Calculated properties

With r2SCAN+rVV10, we obtain for CaGa$_2$As$_2$ (R$\bar{3}$m, No. 166) a ρ of 4.83 g cm⁻³, an energy relative to competing phases of -22 meV atom⁻¹ and an atomisation energy per atom of 3.65 eV/atom. When CaGa2As2 (trigonal) is measured, the density is 4.793 g/cm³ (200 K, calculated from X-ray cell).

With r2SCAN, we obtain for Ca2Pd3Be (R-3m) a ρ of 6.46 g cm⁻³, an energy relative to competing phases of 25 meV atom⁻¹, an atomisation energy per atom of 4.01 eV/atom and a density of states at the Fermi level of 0.30 per eV per atom.

With PBE, we obtain for Ba$_2$Zn$_3$Se (R$\bar{3}$m, No. 166) a ρ of 4.80 g cm⁻³, an energy relative to competing phases of 105 meV atom⁻¹, an atomisation energy per atom of 2.35 eV/atom and a density of states at the Fermi level of 0.34 per eV per atom.

With r2SCAN, we obtain for VNiB$_3$ (Cmcm, No. 63) a ρ of 6.02 g cm⁻³, an energy relative to competing phases of -3 meV atom⁻¹, an atomisation energy per atom of 6.15 eV/atom and a density of states at the Fermi level of 0.37 per eV per atom.

Calculations on CaYAlO4 (I4mm) with r2SCAN+rVV10 yield a ρ of 4.71 g cm⁻³, an energy relative to competing phases of 16 meV atom⁻¹ and an atomisation energy per atom of 6.67 eV/atom.

With r2SCAN, we obtain for Na$_3$Li$_2$IO$_6$ (C2/m, No. 12) a ρ of 3.64 g cm⁻³, an energy relative to competing phases of 13 meV atom⁻¹ and an atomisation energy per atom of 3.59 eV/atom.

Calculations on Tl$_2$WO$_3$F$_2$ (Pmm2, No. 25) with r2SCAN yield a ρ of 7.08 g cm⁻³ and an atomisation energy per atom of 4.92 eV/atom.

With r2SCAN+rVV10, we obtain for Ag2ZnCl6 (C2/m) a ρ of 3.98 g cm⁻³, an energy relative to competing phases of 30 meV atom⁻¹ and an atomisation energy per atom of 2.59 eV/atom.

With r2SCAN, we obtain for SrHgS$_2$ (R$\bar{3}$m, No. 166) a ρ of 4.32 g cm⁻³, an energy relative to competing phases of 67 meV atom⁻¹ and an atomisation energy per atom of 3.34 eV/atom.

With r2SCAN, we obtain for K$_3$(N$_3$)$_2$Cl (P4/mmm, No. 123) a ρ of 2.03 g cm⁻³, an energy relative to competing phases of 34 meV atom⁻¹ and an atomisation energy per atom of 3.82 eV/atom.

Calculations on Li$_2$Sc$_3$O$_5$ (C2/m, No. 12) with PBEsol yield a ρ of 3.81 g cm⁻³ and a density of states at the Fermi level of 0.21 per eV per atom.

Calculations on AuReO4 (C2/c) with r2SCAN yield a ρ of 6.62 g cm⁻³, an energy relative to competing phases of 79 meV atom⁻¹ and an atomisation energy per atom of 4.89 eV/atom.

Calculations on K$_2$BaMgPt (P4/nmm, No. 129) with PBEsol yield a ρ of 3.31 g cm⁻³ and a density of states at the Fermi level of 0.59 per eV per atom.

With r2SCAN, we obtain for CaSn$_2$(BO$_3$)$_2$ (P$\bar{3}$, No. 147) a ρ of 3.81 g cm⁻³ and an atomisation energy per atom of 5.82 eV/atom.

With r2SCAN, we obtain for shandite Rh$_3$Sn$_2$S$_2$ (R$\bar{3}$m, No. 166) a ρ of 8.14 g cm⁻³, an energy relative to competing phases of 15 meV atom⁻¹, an atomisation energy per atom of 4.66 eV/atom and a density of states at the Fermi level of 0.53 per eV per atom. When it is measured, the density is 8.243 g/cm³ (trigonal, X-ray density).

Calculations on Li11V2O4F9 (R-3m) with r2SCAN+U yield a ρ of 3.17 g cm⁻³ and an energy relative to competing phases of 4 meV atom⁻¹.

Calculations on Na$_2$PtF$_6$ (P321, No. 150) with r2SCAN yield a ρ of 4.62 g cm⁻³, an energy relative to competing phases of -164 meV atom⁻¹ and an atomisation energy per atom of 3.76 eV/atom.

Calculations on paratellurite (TeO$_2$) with r2SCAN yield a ρ of 5.86 g cm⁻³ and an atomisation energy per atom of 3.71 eV/atom. In experiments on it, the density is 6.018 g/cm³ (paratellurite, X-ray) and the cohesive energy is 3.57 eV per atom (heats of formation).

Calculations on RhAu$_3$Sn$_4$ (P$\bar{3}$m1, No. 164) with r2SCAN+rVV10 yield a ρ of 11.34 g cm⁻³, an energy relative to competing phases of 3 meV atom⁻¹, an atomisation energy per atom of 4.13 eV/atom and a density of states at the Fermi level of 0.30 per eV per atom.

Calculations on Ti$_3$In$_4$ (P4/mbm, No. 127) with r2SCAN yield a ρ of 6.73 g cm⁻³, an energy relative to competing phases of 125 meV atom⁻¹, an atomisation energy per atom of 3.51 eV/atom and a density of states at the Fermi level of 0.45 per eV per atom.

With r2SCAN, we obtain for RbK2BN2 (I4/mmm, tetragonal) a ρ of 2.76 g cm⁻³, an energy relative to competing phases of 15 meV atom⁻¹ and an atomisation energy per atom of 3.57 eV/atom.

With r2SCAN+rVV10, we obtain for BiAsTeSe$_2$ (R3m, No. 160) a ρ of 6.83 g cm⁻³ and an atomisation energy per atom of 2.86 eV/atom.

With r2SCAN+rVV10, we obtain for KCu$_2$S$_2$ (P$\bar{3}$m1, No. 164) a ρ of 4.06 g cm⁻³, an energy relative to competing phases of 36 meV atom⁻¹, an atomisation energy per atom of 3.74 eV/atom and a density of states at the Fermi level of 0.69 per eV per atom.

With r2SCAN, we obtain for LiN$_2$ (P6$_3$/mmc, No. 194) a ρ of 2.06 g cm⁻³, an energy relative to competing phases of -16 meV atom⁻¹, an atomisation energy per atom of 4.00 eV/atom and a density of states at the Fermi level of 0.35 per eV per atom.